First-principles data

Task: estimate the DFT-r2SCAN result for the (Y_Al + C_N) complex in AlN (aluminum nitride) (net charge +3 e) (remark: such values missed their lab check, which had only other elements; an unsure alignment).
Answer: initial-state Al 2p BE shift vs. pristine bulk (one atom, 2.3 Å from defect center) 1.20 eV, initial-state Al 2p BE shift vs. pristine bulk (one atom, 2.5 Å from defect center) 1.80 eV, initial-state Al 2p BE shift vs. pristine bulk (one atom, 2.7 Å from defect center) 2.10 eV, initial-state Al 2p BE shift vs. pristine bulk (one atom, 3.4 Å from defect center) 1.66 eV, initial-state Al 2p BE shift vs. pristine bulk (one atom, 3.8 Å from defect center) 1.59 eV and initial-state Al 2p BE shift vs. pristine bulk (one atom, 5.2 Å from defect center) 1.83 eV

Q: What does DFT-r2SCAN give for the (H_i + O_As) complex in AlAs (aluminum arsenide) (net charge +2 e) (remark: such values missed their lab check, which had only other elements; one k-point can split like atoms by about 0.3 eV)?
A: The initial-state contribution to the Al 2p XPS binding-energy shift from the pristine crystal, averaged over 2 atoms 2.1 Å from the defect centre is 1.18 eV, the initial-state Al 2p BE shift vs. pristine bulk (one atom, 3.2 Å from defect center) is 1.22 eV, the initial-state Al 2p BE shift vs. pristine bulk (one atom, 3.8 Å from defect center) is 0.41 eV, the average initial-state Al 2p core-level shift (CLS, binding-energy scale) from pristine bulk for 2 atoms in the shell 4.0 Å from the defect center, lower in value of the shell's 2 environments is 0.57 eV and the Al 2p BE(defective) − BE(pristine), initial state only, single atom, higher-valued of 2 kinds of site at 4.0 Å from the defect centre is 1.20 eV.